Computed values

Crystal, Case, Method, Remark, Result
Si dangling bond (backed by two Si and one O) near the interface of SiO2 on Si(001) under 1.5% biaxial compression, "0.7 Å into the Si from interface 2, total charge 0, reaction: Si• + H2 → Si-H + H", HISS + transition-state theory with a kT/h prefactor, "one path at one site in one model; the released atom ends up bonded, not free; the same calculation in HSE06 missed its lab check", "log10(k_forward [s⁻¹]), ZPE included, at 125 °C 7.2; log10(k_forward [s⁻¹]), ZPE included, at 400 °C 9.8; base-10 logarithm of the reverse rate constant (s⁻¹) including zero-point energy at 125 °C 7.9; base-10 logarithm of the reverse rate constant (s⁻¹) including zero-point energy at 400 °C 10.2"
"a Si dangling bond (backed by one Ge, one O and one Si) near the interface of SiO2 on Si0.5Ge0.5(001) strained to Si", "0.7 Å into the Si0.5Ge0.5 from interface 2, total charge -1, reaction: Si-H + H in a bond of the channel → bare Si + H2", HSE06 + transition-state theory with a kT/h prefactor, one path at one site in one model; the bonds that change differ from those named; this method missed its lab check, "log10(k_forward [s⁻¹]), ZPE included, at 125 °C -1.3; log10(k_forward [s⁻¹]), ZPE included, at 400 °C 4.7"
"O vacancy near the SiO2/Si0.75Ge0.25(001) interface, with Si0.75Ge0.25 strained to Si", "0.9 Å into the Si0.75Ge0.25 from interface 1, total charge 0, reaction: Si-Si + H2O → Si-OH + H-Si", r2SCAN+rVV10 + transition-state theory with a kT/h prefactor, one path at one site in one model; the bonds that change differ from those named; the reactants have a lower arrangement; not checked against measurements, "log10(k_forward [s⁻¹]), ZPE included, at 125 °C 9.2; log10(k_forward [s⁻¹]), ZPE included, at 400 °C 11.0"
dangling bond of Ge3≡Ge• type near the Ge(001)/GeO2 interface, "0.9 Å into the Ge from interface 1, total charge 0, reaction: Ge-H + HCl → Ge-Cl + H2", r2SCAN + transition-state theory with a kT/h prefactor, one path at one site in one model; not checked against measurements, "log10(k_forward [s⁻¹]), ZPE included, at 125 °C -7.3; log10(k_forward [s⁻¹]), ZPE included, at 400 °C 1.2; base-10 logarithm of the reverse rate constant (s⁻¹) including zero-point energy at 125 °C 0.3; base-10 logarithm of the reverse rate constant (s⁻¹) including zero-point energy at 400 °C 5.7"
a Si dangling bond (backed by two C and one O) near the interface of SiO2 on 3C-SiC(001), "0.8 Å into the 3C-SiC from interface 1, total charge +1, reaction: Si-H + H on an anion → bare Si + H2", HISS + transition-state theory with a kT/h prefactor, one path at one site in one model; a higher saddle may be missing; the same calculation in HSE06 missed its lab check, "log10(k_forward [s⁻¹]), ZPE included, at 125 °C -2.9; log10(k_forward [s⁻¹]), ZPE included, at 400 °C 3.8; base-10 logarithm of the reverse rate constant (s⁻¹) including zero-point energy at 125 °C -0.8; base-10 logarithm of the reverse rate constant (s⁻¹) including zero-point energy at 400 °C 5.0"
O dangling bond on an O with a single Al neighbor near the interface of amorphous Al2O3 on single-layer WSe2, "1.1 Å into the amorphous Al2O3 from interface 2, total charge 0, reaction: O-H → bare O + H on a nearby anion", RPBE + transition-state theory with a kT/h prefactor, one path at one site in one model; not checked against measurements, "log10(k_forward [s⁻¹]), ZPE included, at 125 °C 4.0; log10(k_forward [s⁻¹]), ZPE included, at 400 °C 7.9"
near-interface O dangling bond back-bonded to three Hf for amorphous HfO2 on monolayer MoS2, "1.8 Å into the amorphous HfO2 from interface 1, total charge 0, reaction: O-H → bare O + H on a nearby anion", RPBE + transition-state theory with a kT/h prefactor, one path at one site in one model; not checked against measurements, "log10(k_forward [s⁻¹]), ZPE included, at 125 °C 4.9; log10(k_forward [s⁻¹]), ZPE included, at 400 °C 8.4; base-10 logarithm of the reverse rate constant (s⁻¹) including zero-point energy at 125 °C -0.2; base-10 logarithm of the reverse rate constant (s⁻¹) including zero-point energy at 400 °C 5.4"
dangling bond of Si3≡Si• type near the Si(001)/HfSiO4 interface, "0.5 Å into the Si from interface 2, the lower (001) face of Si against HfSiO4, total charge -1, reaction: Si-H → H in one of that atom's back bonds", HISS + transition-state theory with a kT/h prefactor, "one path at one site in one model; a carrier stays in the bands, so the reacting atoms have another charge; the same calculation in HSE06 missed its lab check", "log10(k_forward [s⁻¹]), ZPE included, at 125 °C -9.6; log10(k_forward [s⁻¹]), ZPE included, at 400 °C -0.2; base-10 logarithm of the reverse rate constant (s⁻¹) including zero-point energy at 125 °C 10.5; base-10 logarithm of the reverse rate constant (s⁻¹) including zero-point energy at 400 °C 11.7"
O vacancy in the near-interface region of amorphous SiO2 on a single MoS2 layer, "3.2 Å into the amorphous SiO2 from interface 1, total charge 0, reaction: Si-Si + H2O → Si-OH + H-Si", HSE06+D3(BJ) + transition-state theory with a kT/h prefactor, one path at one site in one model; an end point may not be fully relaxed; may include a change elsewhere in the stack; the reactants have a lower arrangement; not checked against measurements, "log10(k_forward [s⁻¹]), ZPE included, at 125 °C 0.0; log10(k_forward [s⁻¹]), ZPE included, at 400 °C 5.5"
regular silicon–nitrogen bond near the interface of Si3N4 on the polar faces of Al0.25Ga0.75N, "1.1 Å into the amorphous Si3N4 from interface 2, the N face, (000-1), of Al0.25Ga0.75N against Si3N4, total charge 0, reaction: Si-N + H2 → Si-H + H-N", r2SCAN + transition-state theory with a kT/h prefactor, one path at one site in one model; the bonds that change differ from those named; not checked against measurements, "log10(k_forward [s⁻¹]), ZPE included, at 125 °C -17.6; log10(k_forward [s⁻¹]), ZPE included, at 400 °C -4.9; base-10 logarithm of the reverse rate constant (s⁻¹) including zero-point energy at 125 °C -13.4; base-10 logarithm of the reverse rate constant (s⁻¹) including zero-point energy at 400 °C -2.4"
O vacancy near the a-Al2O3/ZnO(11-20) interface, "5.3 Å into the amorphous Al2O3 from interface 1, total charge +2, reaction: H in the O vacancy + H on a nearby anion → the vacancy + H2", HSE06 + transition-state theory with a kT/h prefactor, one path at one site in one model; the reactants have a lower arrangement; not checked against measurements, "log10(k_forward [s⁻¹]), ZPE included, at 125 °C 10.8; log10(k_forward [s⁻¹]), ZPE included, at 400 °C 11.9"
regular Si-Ge bond near the interface of SiO2 on Ge(001), "0.2 Å into the amorphous SiO2 from interface 2, total charge 0, reaction: Si-Ge + H2O → Si-OH + H-Ge", r2SCAN + transition-state theory with a kT/h prefactor, one path at one site in one model; not checked against measurements, "log10(k_forward [s⁻¹]), ZPE included, at 125 °C 2.0; log10(k_forward [s⁻¹]), ZPE included, at 400 °C 6.7; base-10 logarithm of the reverse rate constant (s⁻¹) including zero-point energy at 125 °C 0.2; base-10 logarithm of the reverse rate constant (s⁻¹) including zero-point energy at 400 °C 5.6"
a regular O atom near the interface of HfO2 on Si(001), "0.1 Å into the amorphous HfO2 from interface 2, the lower (001) face of Si against HfO2, total charge +1, reaction: H in a bond of the channel → H on the interface's O", HISS + transition-state theory with a kT/h prefactor, "one path at one site in one model; an end point may not be fully relaxed; more than one step, with one saddle converged; not checked against measurements", "log10(k_forward [s⁻¹]), ZPE included, at 125 °C -6.3; log10(k_forward [s⁻¹]), ZPE included, at 400 °C 1.8"
a Si dangling bond (backed by two Si and one Ge) near the interface of HfO2/SiO2 on Si0.5Ge0.5(001) strained to Si, "0.6 Å into the Si0.5Ge0.5 from interface 4, the lower (001) face of Si0.5Ge0.5 against SiO2, total charge +1, reaction: Si-H + H on an anion → bare Si + H2", r2SCAN + transition-state theory with a kT/h prefactor, one path at one site in one model; the reactants have a lower arrangement; the same calculation in HSE06 missed its lab check, "log10(k_forward [s⁻¹]), ZPE included, at 125 °C 0.9; log10(k_forward [s⁻¹]), ZPE included, at 400 °C 6.0"
regular Zr-O bond near the interface of the (100) face of orthorhombic Hf0.5Zr0.5O2 on amorphous SiO2, "0.6 Å into the orthorhombic Hf0.5Zr0.5O2 from interface 1, total charge 0, reaction: Zr-O + H2 → Zr-H + H-O", r2SCAN+rVV10 + transition-state theory with a kT/h prefactor, one path at one site in one model; not checked against measurements, "log10(k_forward [s⁻¹]), ZPE included, at 125 °C -8.7; log10(k_forward [s⁻¹]), ZPE included, at 400 °C 0.4; base-10 logarithm of the reverse rate constant (s⁻¹) including zero-point energy at 125 °C 4.2; base-10 logarithm of the reverse rate constant (s⁻¹) including zero-point energy at 400 °C 8.0"
"three-coordinated Si defect (2 × Si, 1 × O neighbors) near the interface of Si(001) with Al2O3", "0.6 Å into the Si from interface 2, the lower (001) face of Si against Al2O3, total charge 0, reaction: Si• + HF → Si-F + H", RPBE + transition-state theory with a kT/h prefactor, "one path at one site in one model; the released atom ends up bonded, not free; an end point may not be fully relaxed; more than one step, with one saddle converged; the path dips below its start; not checked against measurements", "log10(k_forward [s⁻¹]), ZPE included, at 125 °C 3.8; log10(k_forward [s⁻¹]), ZPE included, at 400 °C 7.7"
"threefold-coordinated As with a dangling bond (bonded to one Al, one Ga and one In) near the interface of Al2O3 on As-terminated (001) In0.5Ga0.5As", "1.0 Å into the In0.5Ga0.5As from interface 2, the lower As-terminated (001) face of In0.5Ga0.5As against Al2O3, total charge 0, reaction: As-H → bare As + H on a nearby anion", HISS + transition-state theory with a kT/h prefactor, "one path at one site in one model; may include a change elsewhere in the stack; more than one step, with one saddle converged; not checked against measurements", "log10(k_forward [s⁻¹]), ZPE included, at 125 °C 0.5; log10(k_forward [s⁻¹]), ZPE included, at 400 °C 5.8; base-10 logarithm of the reverse rate constant (s⁻¹) including zero-point energy at 125 °C 6.3; base-10 logarithm of the reverse rate constant (s⁻¹) including zero-point energy at 400 °C 9.2"
oxygen vacancy near the interface between Al2O3 and As-terminated GaAs(001), "5.9 Å into the amorphous Al2O3 from interface 1, the upper As-terminated (001) face of GaAs against Al2O3, total charge +1, reaction: H in the O vacancy → the vacancy + H on a nearby anion", HSE06 + transition-state theory with a kT/h prefactor, one path at one site in one model; may include a change elsewhere in the stack; not checked against measurements, "log10(k_forward [s⁻¹]), ZPE included, at 125 °C -19.6; log10(k_forward [s⁻¹]), ZPE included, at 400 °C -6.1"
"regular Hf–O bond, near-interface, HfO2 on Ge(001)", "1.8 Å into the amorphous HfO2 from interface 1, the upper (001) face of Ge against HfO2, total charge 0, reaction: among the atoms of Hf-O + HF, a step that breaks O-Hf, O-Hf, O-Hf, O-Hf, Hf-O and O-H and forms O-Hf and O-H", HISS + transition-state theory with a kT/h prefactor, one path at one site in one model; a more direct path may be much lower; not checked against measurements, "log10(k_forward [s⁻¹]), ZPE included, at 125 °C -9.7; log10(k_forward [s⁻¹]), ZPE included, at 400 °C -0.2; base-10 logarithm of the reverse rate constant (s⁻¹) including zero-point energy at 125 °C -19.0; base-10 logarithm of the reverse rate constant (s⁻¹) including zero-point energy at 400 °C -5.7"
interface-adjacent O vacancy for o-HfO2(100) on a-SiO2, "5.0 Å into the amorphous SiO2 from interface 1, total charge +1, reaction: Si-H-Si → Si-Si + H on a nearby anion", HSE06 + transition-state theory with a kT/h prefactor, one path at one site in one model; not checked against measurements, "log10(k_forward [s⁻¹]), ZPE included, at 125 °C -4.8; log10(k_forward [s⁻¹]), ZPE included, at 400 °C 2.7"
O vacancy near the interface of SiO2 on the polar faces of GaN, "6.1 Å into the amorphous SiO2 from interface 1, the Ga face, (0001), of GaN against SiO2, total charge 0, reaction: Si-Si + HF → Si-F + H-Si", HSE06 + transition-state theory with a kT/h prefactor, one path at one site in one model; may include a change elsewhere in the stack; not checked against measurements, "log10(k_forward [s⁻¹]), ZPE included, at 125 °C 0.6; log10(k_forward [s⁻¹]), ZPE included, at 400 °C 5.9; base-10 logarithm of the reverse rate constant (s⁻¹) including zero-point energy at 125 °C -37.1; base-10 logarithm of the reverse rate constant (s⁻¹) including zero-point energy at 400 °C -16.4"
an O vacancy near the interface of amorphous HfO2 on amorphous Al2O3, "0.1 Å into the amorphous Al2O3 from interface 1, total charge 0, reaction: the O vacancy + H2 → 2 H on its cations", HSE06 + transition-state theory with a kT/h prefactor, "one path at one site in one model; the vacancy has moved by the start; more than one step, with one saddle converged; a lower spin state wasn't relaxed; not checked against measurements", "log10(k_forward [s⁻¹]), ZPE included, at 125 °C 0.6; log10(k_forward [s⁻¹]), ZPE included, at 400 °C 5.8"
near-interface O vacancy in HfO2/GaAs(110), "0.0 Å into the GaAs from interface 1, the upper (110) face of GaAs against HfO2, total charge +1, reaction: H in the O vacancy → the vacancy + H on a nearby anion", HSE06 + transition-state theory with a kT/h prefactor, one path at one site in one model; not checked against measurements, "log10(k_forward [s⁻¹]), ZPE included, at 125 °C -5.8; log10(k_forward [s⁻¹]), ZPE included, at 400 °C 2.1; base-10 logarithm of the reverse rate constant (s⁻¹) including zero-point energy at 125 °C 6.7; base-10 logarithm of the reverse rate constant (s⁻¹) including zero-point energy at 400 °C 9.4"
near-interface Ge dangling-bond defect backed by one Ge and two Si at SiO2 on relaxed Si0.25Ge0.75(001), "1.4 Å into the Si0.25Ge0.75 from interface 1, total charge 0, reaction: Ge• + HCl → Ge-Cl + H", RPBE + transition-state theory with a kT/h prefactor, "one path at one site in one model; the released atom ends up bonded, not free; not checked against measurements", "log10(k_forward [s⁻¹]), ZPE included, at 125 °C 6.2; log10(k_forward [s⁻¹]), ZPE included, at 400 °C 9.2; base-10 logarithm of the reverse rate constant (s⁻¹) including zero-point energy at 125 °C 2.5; base-10 logarithm of the reverse rate constant (s⁻¹) including zero-point energy at 400 °C 7.0"
regular Si-O bond near the a-Al2O3/a-SiO2 interface, "0.4 Å into the amorphous Al2O3 from interface 1, total charge 0, reaction: among the atoms of Si-O + a free H atom, a step that breaks Al-O, Al-O and Al-O and forms Al-O and O-H", RPBE + transition-state theory with a kT/h prefactor, one path at one site in one model; a more direct path may be much lower; not checked against measurements, "log10(k_forward [s⁻¹]), ZPE included, at 125 °C -4.2; log10(k_forward [s⁻¹]), ZPE included, at 400 °C 3.0; base-10 logarithm of the reverse rate constant (s⁻¹) including zero-point energy at 125 °C 9.5; base-10 logarithm of the reverse rate constant (s⁻¹) including zero-point energy at 400 °C 11.1"
dangling bond of Ge3≡Ge• type near the Ge(001)/Al2O3 interface, "0.6 Å into the Ge from interface 2, the lower (001) face of Ge against Al2O3, total charge 0, reaction: among the atoms of Ge• + HCl, a step that breaks O-Al, Al-Cl, O-H and Al-Cl and forms Ge-Cl, Ge-H and Al-O", LC-ωPBE + transition-state theory with a kT/h prefactor, one path at one site in one model; a more direct path may be much lower; not checked against measurements, "log10(k_forward [s⁻¹]), ZPE included, at 125 °C -20.5; log10(k_forward [s⁻¹]), ZPE included, at 400 °C -6.6; base-10 logarithm of the reverse rate constant (s⁻¹) including zero-point energy at 125 °C 4.6; base-10 logarithm of the reverse rate constant (s⁻¹) including zero-point energy at 400 °C 8.3"
a regular Si-O bond near the interface of Si4O5N2 on Si(001), "1.4 Å into the amorphous Si4O5N2 from interface 1, total charge 0, reaction: among the atoms of Si-O + HF, a step that breaks F-H and forms Si-F and O-H", HSE06 + transition-state theory with a kT/h prefactor, one path at one site in one model; a more direct path may be much lower; not checked against measurements, "log10(k_forward [s⁻¹]), ZPE included, at 125 °C -8.6; log10(k_forward [s⁻¹]), ZPE included, at 400 °C 0.4; base-10 logarithm of the reverse rate constant (s⁻¹) including zero-point energy at 125 °C -1.0; base-10 logarithm of the reverse rate constant (s⁻¹) including zero-point energy at 400 °C 4.9"
Ga DB backed by three N atoms near the interface of SiO2 with the polar faces of Al0.25Ga0.75N, "0.6 Å into the Al0.25Ga0.75N from interface 1, the metal face, (0001), of Al0.25Ga0.75N against SiO2, total charge 0, reaction: Ga• + H2O → Ga-OH + H", HISS + transition-state theory with a kT/h prefactor, "one path at one site in one model; the released atom ends up bonded, not free; not checked against measurements", "log10(k_forward [s⁻¹]), ZPE included, at 125 °C -10.1; log10(k_forward [s⁻¹]), ZPE included, at 400 °C -0.5"
interface-adjacent O vacancy for o-Hf0.5Zr0.5O2(100) on a-Al2O3, "2.1 Å into the orthorhombic Hf0.5Zr0.5O2 from interface 1, total charge +1, reaction: H in the O vacancy → the vacancy + H on a nearby anion", HISS + transition-state theory with a kT/h prefactor, one path at one site in one model; not checked against measurements, "log10(k_forward [s⁻¹]), ZPE included, at 125 °C -27.1; log10(k_forward [s⁻¹]), ZPE included, at 400 °C -10.5"